ordered Hf0.5Zr0.5O2 (space group Pc, #7), N_O–Ta_Hf center, polar orthorhombic phase, Hf and Zr in alternate (001) planes, charge +1, spin 1/2, on the O site with 2 Hf and 1 Zr at a mean 2.11 Å, about C1 symmetry, nucleus: Zr with 6 O at 2.03 to 2.26 Å and 1 N at 2.28 Å, 2.28 Å from the atom with the most spin by DD-PBE0 on HSE06 geometries (remark: hardly checked against measurements for such a metal; this charge is never the stable one; the isotropic part lacks core polarization) → b(⁹¹Zr) (axial hf coupling, A∥ = a + 2b) -0.39 MHz
a regular Ge-Ge bond with added F near the interface of GeO2 on Ge(001), 1.1 Å into the Ge from interface 1 by HSE06 (remark: one site in one model; this method missed its lab check) → isotropic 73Ge hyperfine parameter at the most spin-polarized atom in charge state 0 -208.8 MHz
single free layer of graphene, one impact of a neutral 5 eV F atom, incident along the normal, aimed at a point 0.1 Å from the highest C atom, on a line that passes 0.10 Å from C at the top and 1.36 Å from C at the top, slab at 0 K by r²SCAN molecular dynamics (remark: not checked against measurements; an atom too slow to escape was removed all the same; one trajectory, not a mean) → number of slab bonds that remain broken 0.00
h-BN (space group P63/mmc), B on N's site next to Mg on B's site, at the measured lattice, charge +1, atom: Mg with 5 N at 2.26 to 2.69 Å and 7 B at 2.30 to 2.68 Å, part of the defect by HSE06 ΔSCF on r²SCAN geometries (remark: such values missed their lab check, which had only other elements; the frozen core may make Mg's shifts 10 to 20% too large) → ΔE_B(Mg 2p) relative to Mg_B (q = -1) 4.94 eV
hydroxyl-covered monoclinic HfO2(-111) with OH densities of 2.3 nm⁻² (terminal) and 2.3 nm⁻² (bridging), N atom (in C4H12N2Sb; bonded to 2 C and Sb, and to Hf of the surface; one of 2 alike) of the adsorbed product of the step O-H* + Sb(NMe2)3 → O-Sb(NMe2)2* + HNMe2, at a coverage of 0.76/nm² by HSE06 ΔSCF on r²SCAN+rVV10 geometries (remark: not checked against measurements; the product may have lower forms; less sure, as electrons probably drifted into a level that the hole pulls down) → core-level N 1s binding-energy shift (relative to N bonded to 2 C and Sb in gaseous Sb(NMe2)3) 0.55 eV
Si3N4 film on the Si(001) substrate, Si vacancy (charge 0; 2.5 Å into the Si from the interface; nearest its centre are N at 1.5 Å, Si at 1.8 Å and Si at 2.1 Å) in a stack by PBEsol on HSE06 geometries (remark: atoms' shifts narrowly missed their lab check; one small model of the interface; atoms move off their sites) → defect-induced initial-state ΔE_B(N 1s) for one atom at a distance of 1.5 Å from the defect center 0.40 eV, defect-induced initial-state ΔE_B(Si 2p) for one atom at a distance of 1.8 Å from the defect center 0.45 eV, defect-induced initial-state ΔE_B(Si 2p) for one atom at a distance of 2.1 Å from the defect center 0.70 eV, defect-induced initial-state ΔE_B(Si 2p) for one atom at a distance of 2.4 Å from the defect center 0.11 eV, defect-induced initial-state ΔE_B(N 1s) for one atom at a distance of 2.9 Å from the defect center 0.48 eV, defect-induced initial-state ΔE_B(Si 2p) for one atom at a distance of 3.0 Å from the defect center 0.63 eV
elementary step MoCl2* + * → MoCl* + Cl* on Mo5Si3(110) with Si termination by harmonic transition-state theory on RPBE//rev-vdW-DF2 (remark: the barrier may be too low, as DFT didn't follow the whole path) → log10 of the forward rate constant in s⁻¹ at 200 °C 4.2, log10 of the forward rate constant in s⁻¹ at 300 °C 5.9, log10 of the forward rate constant in s⁻¹ at 400 °C 7.0, log10 of the reverse rate constant in s⁻¹ at 300 °C, per site at unit coverages 3.9
aqueous H2O2 + NH3 oxidation of the Si–H bond of SiF3-H, 3 extra explicit H2O, preassociated etchant at 1 mol/L, multistep oxidation by DLPNO-CCSD(T)/CBS//B3LYP-D4 plus ωB97M-V/SMD solvation (remark: this method missed its lab check) → Gibbs free energy of the first intermediate (adduct) relative to the separated reactants at 25 °C -11.2 kJ/mol, Gibbs energy at 25 °C of the second transition state, where the silicon–oxygen bond forms, referenced to infinitely separated reactants 0.0 kJ/mol, free energy of intermediate 2 (an adduct) with respect to the isolated reactants at 25 °C 0.5 kJ/mol, Gibbs energy of the third transition state relative to the separated reactants (H-O forms, Si-H breaks, O-O breaks and H transfer, 25 °C) 53.2 kJ/mol, ΔG of the product complex vs. separated reactants (25 °C) -490.4 kJ/mol
amorphous In-Ga oxide (In:Ga = 2:1), O atom (bonded to 4 In; 3.65 Å from the defect) at interstitial H (charge +1; as a hydroxyl; nearest metals In at 2.5 Å, In at 2.5 Å, In at 2.8 Å, In at 3.0 Å and In at 3.1 Å) by HSE06 on r²SCAN geometries (remark: such values missed their lab check; a learned potential made the glass) → ¹⁷O quadrupolar coupling constant C_Q 1.95 MHz
heavily germanium-doped BP (F-43m, 2.7×10²¹ dopant atoms/cm³ on 6.25% of the phosphorus sites), periodic charge-neutral doping, pristine r2SCAN lattice constants, SOC not included by TASK on r²SCAN geometries (remark: the same calculation in HSE06 missed its lab check) → calculated change in E_g on adding as many holes to the undoped host in jellium 0.040 eV, hole optical mass in the jellium-doped pure host at equal carrier density 0.404 m0, unscreened plasma energy of the undoped host at the same hole concentration with a jellium background 3.02 eV
a-GaZnO (Ga:Zn = 1:5), Zn atom (bonded to 4 O; to 5 O without the defect; 2.40 Å from the defect) at an O vacancy (charge 0; the missing O was bonded to 5 Zn; nearest metals Zn at 1.9 Å, Zn at 2.0 Å, Zn at 2.1 Å, Zn at 2.4 Å and Zn at 2.6 Å) by HSE06 on r²SCAN geometries (remark: such values missed their lab check; a learned potential made the glass) → QCC C_Q for Zn-67 -18.0 MHz
Mg at the coincidence boundary between Mo (110) and 3C-SiC (111) terminated by Si, solute substitution for Mo at a distance of 1.0 Å from the interface plane, one solute per 0.84 nm², 6:5 surface-cell coincidence, 19.5° rotation, strain on SiC 2.3% and 0.2% by r2SCAN (remark: not checked against measurements; an idealized interface, with no sites tried inside the SiC) → impurity segregation energy with respect to the substitutional position in bulk Mo (negative = attractive) -0.53 eV